DFT results

## CaCdPt2 [Fm-3m]
GGA-PBEsol results
lowest optical-branch frequency at the BZ center (negative for an imaginary mode): 71.22 1/cm

## Hg4SeTe3 [R3m]
Stillinger-Weber (force field) results
lowest optical-branch frequency at the BZ center (negative for an imaginary mode): 26.50 1/cm

## F3MnNa [Pm-3m]
MACE-MPA-0 (machine-learned potential) results
remark: not the ground state
lowest optical-branch frequency at the BZ center (negative for an imaginary mode): -79.29 1/cm

## As3Bi5 [R3m]
PET-OMAD-S (machine-learned potential) results
lowest optical-branch frequency at the BZ center (negative for an imaginary mode): 28.44 1/cm

## rutile (O2Ti)
vdW-DF results
lowest optical-branch frequency at the BZ center (negative for an imaginary mode): -130.5 1/cm

## CuO [P42/mnm]
GGA-PBEsol results
lowest optical-branch frequency at the BZ center (negative for an imaginary mode): 40.73 1/cm

## wurtzite OZn [P63mc], -1% uniaxial strain along [1-100]
SevenNet-l3i5 (machine-learned potential) results
lowest optical-branch frequency at the BZ center (negative for an imaginary mode): 90.06 1/cm

## Al2O6SnZn [P-3m1], -1% biaxial strain in the (0001) plane
PBE+D3(BJ) results
lowest optical-branch frequency at the BZ center (negative for an imaginary mode): 46.21 1/cm

## half-Heusler BiLaPt
RPBE results
lowest optical-branch frequency at the BZ center (negative for an imaginary mode): 75.65 1/cm

## MoS4W [P-6m2], -2.4% biaxial strain in the (0001) plane
PBE+D3(BJ) results
lowest optical-branch frequency at the BZ center (negative for an imaginary mode): 34.98 1/cm
one-third of the trace of the high-frequency dielectric tensor: 12.06
direction-averaged n(0): 3.473

## As2AuBaIn [P3m1], -3% uniaxial strain along [0001]
GGA-PBEsol results
lowest optical-branch frequency at the BZ center (negative for an imaginary mode): 38.65 1/cm

## C2SiTi [R3m], -1.6% uniaxial strain along [0001]
r²SCAN+D3(BJ)-ATM results
lowest optical-branch frequency at the BZ center (negative for an imaginary mode): 182.4 1/cm

## GePdPtSi [Pmn21]
PET-OMat-S (machine-learned potential) results
lowest optical-branch frequency at the BZ center (negative for an imaginary mode): 55.08 1/cm

## Ni8GeSi7 [Pm]
GGA-PBE results
lowest optical-branch frequency at the BZ center (negative for an imaginary mode): 97.13 1/cm

## ScAl5N6 [C2/m], +2% uniaxial strain along [010]
GGA-PBEsol results
lowest optical-branch frequency at the BZ center (negative for an imaginary mode): 238.3 1/cm
one-third of the trace of the high-frequency dielectric tensor: 6.132
direction-averaged n(0): 2.476

## S2Se3Sn3Te [R3]
PET-OMAD-S (machine-learned potential) results
lowest optical-branch frequency at the BZ center (negative for an imaginary mode): 58.75 1/cm

## ScSe2Tl [R-3m]
r2SCAN meta-GGA results
lowest optical-branch frequency at the BZ center (negative for an imaginary mode): 44.94 1/cm

## PPb2S6Y [Fm-3m]
GGA-PBEsol results
lowest optical-branch frequency at the BZ center (negative for an imaginary mode): -174.6 1/cm

## rock-salt LaS [Fm-3m], +2% biaxial strain in the (001) plane, other dimensions held
GGA-PBE results
lowest optical-branch frequency at the BZ center (negative for an imaginary mode): 225.9 1/cm

## AgAu3Cu4Sn4 [Amm2]
SevenNet-l3i5 (machine-learned potential) results
lowest optical-branch frequency at the BZ center (negative for an imaginary mode): 24.39 1/cm

## HfIrO8Ru2 [C2/m]
PET-OMat-S (machine-learned potential) results
lowest optical-branch frequency at the BZ center (negative for an imaginary mode): 76.24 1/cm

## Ba3Pb3Ta4S16 [C2/m]
PET-OMat-S (machine-learned potential) results
lowest optical-branch frequency at the BZ center (negative for an imaginary mode): -42.64 1/cm

## wurtzite AlN [P63mc], +0.8% uniaxial strain along [0001]
MEAM (force field) results
lowest optical-branch frequency at the BZ center (negative for an imaginary mode): 188.9 1/cm

## V2HF [P-4m2]
MACE-MPA-0 (machine-learned potential) results
remark: doubtful: it relaxed to a cell whose proportions differ from the given one's by over 8%
lowest optical-branch frequency at the BZ center (negative for an imaginary mode): 124.6 1/cm